Computed values

Calculations on AuGaTe2 in I-42d with r²SCAN+rVV10 yield an elastic stiffness constant C11 of 75.3 GPa, an elastic stiffness constant C12 of 48.5 GPa, an elastic stiffness constant C13 of 48.3 GPa, an elastic stiffness constant C33 of 71.4 GPa, an elastic stiffness constant C44 of 28.2 GPa and an elastic stiffness constant C66 of 30.8 GPa.
With r2SCAN, we obtain for Fe2RhPt2 in C2/m a magnetization of 1.34 T and a spin polarization ratio at the Fermi level of -48 %.
Calculations on Br3ClIr in Cc with r²SCAN+rVV10 yield a formation enthalpy of -0.36 eV per atom.
Calculations on Ag3Ni2Sc3 in P-62m with r2SCAN yield a ρλ figure of merit along the worst transport axis of 13.3 ×10⁻¹⁶ Ω m².
Calculations on L12 ScPt3 in Pm-3m with r2SCAN yield a DOS at the Fermi level of 0.73 per eV per atom.
With r²SCAN+rVV10, we obtain for BiP2Y4 in Cmcm a band center ε_3p − EF of occupied P states of -3.21 eV.
With r2SCAN, we obtain for AgAs4Au3Ba2 in P-4m2 a DOS at the Fermi level of 0.41 per eV per atom.
Calculations on calcium cyanamide in P21/c with r2SCAN yield an electric field gradient Vzz at Ca of 2.28 ×10²¹ V/m², an asymmetry parameter η of the Ca EFG tensor of 0.63, an absolute value of eQV_zz/h at the calcium nucleus of 2.25 MHz, a max. NQR freq. (Ca) of 0.461 MHz, an electric field gradient Vzz at C of -4.22 ×10²¹ V/m² and an asymmetry parameter η of the C EFG tensor of 0.07.
Calculations on CaMnNiO9P2 in Pnma with HSE06 yield a magnitude of the largest Mn magnetic moment within atomic spheres of 2.39 μ_B and a magnitude of the largest Ni magnetic moment within atomic spheres of 1.72 μ_B.
Calculations on Rh2Si2Tm in I4/mmm with r2SCAN yield an interband part of Im ε(ω) at a photon energy of 0.5 eV of 42, an interband part of Im ε(ω) at a photon energy of 0.75 eV of 37, an interband part of Im ε(ω) at a photon energy of 1 eV of 36, an interband part of Im ε(ω) at a photon energy of 1.25 eV of 26, an interband part of Im ε(ω) at a photon energy of 1.5 eV of 21 and an interband part of Im ε(ω) at a photon energy of 2 eV of 17.
With HSE06, we obtain for tetragonal RbCrF3 perovskite in I4/mcm a calculated Eg of 3.97 eV.
Calculations on Au2VZn in P4/mmm with r2SCAN yield a DOS at the Fermi level (SOC included) of 0.42 per eV per atom.
With r2SCAN, we obtain for Mo2Nb3Ta4 in P-1 a formation enthalpy of -0.07 eV per atom.
With r2SCAN, we obtain for In2Mg2Ni3 in R-3m an avg. Bader vol. (Mg) of 5.7 Å³, an avg. Bader vol. (Ni) of 19.3 Å³ and an avg. Bader vol. (In) of 21.6 Å³.
Calculations on TaCuZn in I4mm with r2SCAN yield an unscreened Drude ħω_p of 6.03 eV, a lowest principal unscreened plasma frequency of 4.72 eV, a first (lowest) plasmon energy of 17.98 eV, a plasmonic FOM (−Re ε/Im ε) at 633 nm of 0.16, a total solar absorptance of an opaque surface of 40 % and a T_vis of a 10 nm film of 37 %.
With r²SCAN+rVV10 shifted to the HSE06 gap, we obtain for C4H8ClLiO2 in P212121 a long-wavelength limit of the optical refractive index n∞ of 1.56, an electronic contribution to the dielectric constant of 2.43, a refractive index at a wavelength of 589 nm of 1.57, a zero-frequency electronic birefringence Δn(0) of 0.027, a birefringence at a wavelength of 589 nm of 0.027 and a reciprocal dispersive power of 66.